Simulation summary

Task: estimate the PBEsol + Boltzmann transport result for α-titanium silicocarbide (remark: the same calculation in r2SCAN missed its lab check).
Answer: electron mean free path in the a direction at 295 K, as the ρλ product over the electron-phonon resistivity 11.0 nm, electron mean free path λ along c at 295 K, from the ρλ product and the phonon-limited resistivity 7.81 nm, a-axis electron mean free path at 295 K (current-weighted average) 12.4 nm and λe along c (current-weighted, T = 295 K) 8.84 nm

Task: estimate the PBEsol + Boltzmann transport with a constant relaxation time result for ScPt2In (Fm-3m, #225) (r2SCAN-relaxed structure) (remark: the same calculation in r2SCAN missed its lab check on Hall coefficients for a constant mean free path; the lattice has imaginary phonons at 295 K in one or more functionals).
Answer: ordinary Hall effect (OHE) coefficient at 295 K (weak field, negative for electrons) 0.399 ×10⁻¹⁰ m³/C

When ZrSi2 (Cmcm) is measured, the work function is 3.95 eV.
Q: What does r²SCAN+rVV10//rev-vdW-DF2 give for the (110) face of zirconium disilicide (ZrSi2) (Cmcm, #63) (outer planes as cut: Si/Si/Si/Zr at depths of 0.0/0.4/1.1/1.6 Å, axes: 3.7 × 14.8 × 3.7 Å) (remark: not checked against measurements)?
A: The work function φ is 5.04 eV.

Q: What does DFT (r2SCAN) give for W self-diffusion along the Σ11 (113)[1-10] symmetric tilt grain boundary in bcc W (remark: this method missed its lab check)?
A: The v_W migration energy, [1-10] direction is 1.83 eV, the v_W migration energy, [33-2] direction is 1.83 eV, the tungsten self-interstitial migration barrier, [1-10] direction is 1.06 eV and the tungsten self-interstitial migration barrier, [33-2] direction is 1.55 eV.

Q: What does DFT (r2SCAN) give for an O atom (bonded to 3 In; 3.13 Å from the defect) at interstitial H (charge -1; as a hydroxyl; nearest metals In at 2.6 Å, In at 2.7 Å, In at 2.8 Å, In at 2.9 Å and In at 3.0 Å) in amorphous In2O3 (remark: such values missed their lab check; a learned potential made the glass; metals trap two of the electrons, and in HSE06 such forms are almost never as stable as charge +1; includes a lasting rearrangement of the glass)?
A: The electric quadrupole coupling constant C_Q of the O-17 nucleus is 3.97 MHz and the asymmetry parameter of the nuclear quadrupole interaction is 0.28.

Q: What does DFT (r2SCAN) give for the hydrogen–oxygen complex (H_i–O_i) in alpha-quartz silicon dioxide (most stable geometry for each charge state) (remark: the supercell may bias an open shell's anisotropy; not checked against measurements)?
A: The slope of the defect formation energy versus biaxial strain in the (001) plane (tensile positive) for charge state 0 is -104 meV/%, the dE_f/dε for uniaxial stress ∥ [100] (ε > 0 in tension, q = 0, min. over orientations) is -48 meV/% and the strain sensitivity of the defect formation energy under [100] uniaxial tensile stress, signed maximum over orientations (q = 0) is -36 meV/%.

Task: estimate the hybrid DFT (HSE06) result for Au on Si's site in Si2ON2 (Cmc21).
Answer: PL FWHM (300 K, electron capture, initial charge -1) 0.65 eV

Q: What does hybrid DFT (HSE06) give for a free-standing 1T-HfS2 monolayer with one Hf atom replaced by vanadium (remark: a hybrid suits the metal reservoir poorly; not checked against measurements)?
A: The formation energy when neutral (from bcc V and hcp Hf) is 2.60 eV.

Q: What does DD-PBE0 on HSE06 geometries give for copper on a lattice site (CuC) in carbon (C) (Fd-3m, #227) (charge -1, spin 1, about C2v symmetry, nucleus: C with 3 C at 1.47 to 1.50 Å and 1 Cu at 1.77 Å, 1.77 Å from the atom with the most spin, mean of 2 alike)?
A: The ¹³C isotropic hyperfine parameter a_iso is 6.32 MHz, the dipolar ¹³C hyperfine coupling constant T (A∥ = a_iso + 2T) is 8.01 MHz and the spin-up minus spin-down electron count in the atom's Voronoi cell is 0.127 electrons.

Q: What does DFT (r2SCAN) give for H bound to the Ta vacancy in ditantalum nitride (Ta2N) (P-31m, #162) (hydrogen with 3 Ta and 1 N in its coordination shell)?
A: The Bader charge on H is -0.50 e and the H Bader volume is 5.7 Å3.

Task: estimate the rev-vdW-DF2 result for SiH* → H* + Si* on the Si-terminated (110) surface of Mo5Si3 (remark: not checked against measurements).
Answer: reaction energy with each species adsorbed separately 0.00 eV

Q: What does rev-vdW-DF2 give for gaseous Sr(C9H23N3)(C2H12B2N)2 (C9H23N3 has SMILES CN(C)CCN(C)CCN(C)C, C2H12B2N has SMILES [BH3-][N+]([BH3-])(C)C) (from the crystal with space group P21/c, 4 formula units per primitive cell, hypothetical packing copied from the Ba analogue)?
A: The total dipole moment is 6.84 D, the mean Sr-N bond length is 2.841 Å and the mean Sr-B bond length is 2.969 Å.

Task: estimate the r²SCAN on r²SCAN+rVV10 geometries result for an N atom (bonded to 3 C, and to Hf of the surface) of intact adsorbed NMe3 on hydroxylated monoclinic HfO2(-111), with 2.3 terminal OH and 2.3 bridging OH per nm² (coverage 0.76 per nm²).
Answer: ground-state QTAIM charge of N -1.16 e, Bader atomic charge q(N) in the core-hole final state, hole charge counted -1.15 e and gain in QTAIM electron population of the adsorbate due to the core hole (exaggerates the charge transfer) 0.15

Q: What does PBE0-D3(BJ)//ωB97X-D3(BJ) give for gas-phase dissociative attachment (e + GeCl3(OAc) → OAc + GeCl3⁻) (remark: not checked against measurements)?
A: The thermochemical threshold at 0 K is -0.24 eV.

Q: What does LAK on r²SCAN geometries give for a Ga atom (bonded to 5 O; 3.54 Å from the defect) at interstitial H (charge -1; as H on metal; nearest metals Zn at 1.6 Å, Zn at 1.7 Å, Zn at 2.4 Å, Zn at 2.8 Å and Ga at 3.5 Å) in amorphous Ga-Zn-O with Ga:Zn = 2:1 (remark: such values missed their lab check; a learned potential made the glass; usually not the lowest form at this charge; includes a lasting rearrangement of the glass)?
A: The ⁷¹Ga quadrupolar coupling constant C_Q is -16.2 MHz.

Task: estimate the B2GP-PLYP-D3(BJ)//ωB97X-D3(BJ) result for gaseous NiS (name: nickel monosulfide) (remark: not checked against measurements).
Answer: vertical IP 8.51 eV and IP_ad 8.50 eV

Task: estimate the PBE0-D3(BJ) result for the gas-phase reaction WF6 + H2O → WF5(OH) + HF (remark: not checked against measurements; the barrier from the reactants' complex may be much higher).
Answer: one-step activation enthalpy at 298 K relative to the separated reactants 68.0 kJ/mol and entropy of activation at 298 K and 1 bar (elementary step, from separated reactants) -142 J/(mol K)

Task: estimate the HSE06 on r²SCAN geometries result for an In atom (bonded to 6 O; 2.85 Å from the defect) at interstitial H (charge -1; as H on metal; nearest metals In at 1.8 Å, In at 2.1 Å, In at 2.8 Å, In at 2.8 Å and In at 2.8 Å) in amorphous In-Ga-Zn oxide (In:Ga:Zn = 10:1:1) (remark: such values missed their lab check, which had only other elements; a learned potential made the glass; usually not the lowest form at this charge).
Answer: quadrupole coupling constant C_Q of ¹¹⁵In -185 MHz

Q: What does optB88-vdW//r²SCAN+rVV10 give for the reaction PH3 → PH2* + H* on H-terminated Ge(100)-(2×1), one H per surface dimer atom (A = 1.28 nm² per cell) (remark: not checked against measurements)?
A: The final-state energy with products adsorbed, relative to reactants at infinite separation is -0.20 eV.

Task: estimate the r²SCAN+rVV10 result for zinc and niobium co-doped GaN, hexagonal BN-like polymorph with planarity enforced, 16.7% and 8.33% of cation sites respectively (zero pressure, one Ga36Zn8Nb4N48 SQS).
Answer: average Bader charge per Ga atom 1.70 e, average Bader charge per Zn atom 1.14 e, average Bader charge per Nb atom 2.39 e and average Bader charge per N atom -1.66 e

Task: estimate the TASK on r²SCAN geometries result for SiGe (F-43m) at 6.25% Bi occupancy of the Ge site (1.5×10²¹ Bi atoms per cm³) (non-SOC calculation, ordered alloy host at its undoped r2SCAN lattice constants, periodic neutral impurity array) (remark: not checked against measurements).
Answer: VBM shift upon doping, with host-core alignment -0.052 eV, VBM spectral weight 99 %, fraction of the valence band edge state on bismuth 5.2 %, shift of the conduction band minimum on doping, referenced to the host atomic cores -0.225 eV, unfolded weight at the conduction band edge Ec 80 % and Bi share of the CB edge 10 %

Q: What does r²SCAN+rVV10//rev-vdW-DF2 give for the CH3C(C)CH/Rh(111) adsorption system (remark: the same calculation in rev-vdW-DF2 missed its lab check; the slab's lower magnetic state isn't used)?
A: The E_form using CH4 gas and H2 gas as references is 3.71 eV.

Q: What does rev-vdW-DF2 give for a bilayer of GaSe-type Ga2SSe (Se-Ga-Ga-S from the bottom) on H-MoTe2 midway between AbA BaaB and AbA CbbC stacking (sites lettered from the bottom, anions in capitals, strained to a common lattice) (remark: not checked against measurements; sensitive to the choice of valence shells)?
A: The energy relative to AbA BaaB stacking is 22.12 meV per unit cell and the spacing of the atomic planes bounding the van der Waals gap is 3.473 Å.

Task: estimate the DD-PBE0 on r²SCAN geometries result for interstitial In in a-SiCN:H with 39 at.% H (charge +1, Fermi level at the gap centre, ⟨lowest-energy site⟩ averaged over the simulation cells) (remark: not checked against measurements; the glass is a bond-switching model; the glass settled further in some cells).
Answer: solution energy referenced to the isolated In atom -0.91 eV

Task: estimate the HSE06 on r²SCAN geometries result for an In atom (bonded to 6 O; 3.65 Å from the defect) at an O vacancy (charge 0; the missing O was bonded to 1 In, 2 Ga and 1 Zn; nearest metals Ga at 1.5 Å, Ga at 1.7 Å, Zn at 2.2 Å, In at 2.4 Å and Ga at 3.5 Å) in InGaZnO4 in the amorphous state (remark: such values missed their lab check, which had only other elements; a learned potential made the glass).
Answer: quadrupole coupling constant C_Q of ¹¹⁵In 175 MHz

Task: estimate the r²SCAN+rVV10 result for a substrate-free ZrO2 film 5 cation layers thick, cut parallel to the (111) plane of the non-polar Pbcn crystal (2 oxygen per 48 Å² of each face exchanged for 2 fluorine apiece, indices for lattice parameters 5.0, 5.6 and 5.2 Å) (remark: not checked against measurements; the Pbcn crystal isn't quite a minimum).
Answer: specific surface energy (mean of both faces, relative to the crystal and free HF and H2O at 0 K) -0.16 J/m², formation energy relative to bulk monoclinic P21/c and gas-phase HF and H2O at 0 K 94.8 meV per cation, total-energy change per oxygen atom of the bare film replaced by 2 F, with uptake of HF and release of H2O (exothermic if negative) -2.547 eV, absolute electrostatic potential energy difference between the vacuum regions on either side of the slab 0.00 eV and Δ(E_vac − E_VBM) relative to the bare film (bulk VBM, mean of the two faces) 1.45 eV

Q: What does LAK on r²SCAN geometries give for an O atom (bonded to 1 In and 2 Ga; 3.06 Å from the defect) at an O vacancy holding two H (charge +2; as one H on metal and a hydroxyl; the missing O was bonded to 2 In, 1 Ga and 1 Zn; nearest metals Ga at 1.9 Å, Zn at 2.4 Å, In at 2.7 Å, In at 3.0 Å and In at 3.7 Å) in a-InGaZnO (In:Ga:Zn = 3:2:1) (remark: such values missed their lab check; a learned potential made the glass; the sign means little, as η is near 1)?
A: The electric quadrupole coupling constant C_Q of the O-17 nucleus is 4.46 MHz.

Task: estimate the PBEsol ΔSCF on r²SCAN+rVV10 geometries result for a surface Co atom (bonded to 7 Si, and to Cl of the adsorbate; 0.5 Å below the adsorbate-free surface's top heavy atom) beside reacted HfCl4 (split into Cl3Hf (on Co and Si) and Cl (on Co and Si)) on clean CoSi2(111) with the surface stacking sequence Si/Co/Si (adsorption density 0.91 nm⁻²) (remark: its lab check passed, but had no case like this; its calibration, in a metal, may not carry over; other products may be lower).
Answer: Co 2p3/2 binding energy (referenced to the Fermi level, calibrated to one measured line) 778.34 eV

Task: estimate the RPBE result for a native aluminum interstitial (Al_i) in Al8Mo3 (C2/m, #12) (β = 101°) (remark: the same calculation in r2SCAN missed its lab check on diffusion in compounds; the path runs obliquely to this direction).
Answer: Em along c 1.21 eV and activation energy for diffusion along c (formation + migration), stoichiometric crystal at 300 °C 4.86 eV

Q: What does DFT (r2SCAN) give for a Zn atom (bonded to 4 O; 3.79 Å from the defect) at interstitial H (charge +1; as a hydroxyl; nearest metals Zn at 2.4 Å, Zn at 2.5 Å, Zn at 2.6 Å, In at 2.8 Å and In at 3.6 Å) in a-InGaZnO (In:Ga:Zn = 4:2:3) (remark: such values missed their lab check; a learned potential made the glass; includes a lasting rearrangement of the glass)?
A: The zinc-67 quadrupolar coupling C_Q is 20.0 MHz and the asymmetry parameter of the nuclear quadrupole interaction is 0.61.

Task: estimate the B2GP-PLYP-D3(BJ)//ωB97X-D3(BJ) result for the loss of OH from Y(OH)2 to give Y(OH) in the gas phase (remark: not checked against measurements).
Answer: dissociation energy at 0 K 4.95 eV

Q: What does PBEsol + Landauer transport give for the Σ3 (110)/(114)[1-10] asymmetric tilt grain boundary in CsCl-type NiAl (remark: the same calculation in r2SCAN missed its lab check on pure metals' clean boundaries)?
A: The specific resistance (resistance × area) is 0.704 fΩ m², the mean electron reflection probability for incidence from the (110) grain is 42.6 %, the mean electron reflection probability for incidence from the (114) grain is 41.1 % and the area-normalized Landauer conductance is 0.5935 ×10¹⁵ S/m².